Compound, Symmetry, Case, Theory, Electronic density of states near the Fermi level (within about 0.4 eV) [states/eV per atom]
Sn5Ge4Si3, Cm, "Tl_Sn (next to 1 Ge and 3 Sn), 1 of 15 replaced", DFT-LDA, 0.195
TaMo3Se7Te, P3m1, "neutral Se vacancy (site 2 of 7), 36-atom cell", r²SCAN+rVV10, 0.163
Ba5Sr4, I4/mmm, "neutral Sr_i, supercell size: 27 atoms", HISS, 1.212
Hf4ZnInC2, P-6m2, -, DFT (PBEsol), 0.490
ZrTi5C6, P-3m1, "B_C (site 1 of 3), 1 of 24 replaced", DFT-LDA, 0.176
Y8IrZn2, P-1, -, HSE12, 0.501
BaPd2Au4, I4/mmm, "neutral Vac_Au, supercell size: 28 atoms", DFT (PBEsol), 0.424
NbMoSSe3, Pmm2, "P_S, 1 of 4 replaced", r²SCAN+D3(BJ), 0.480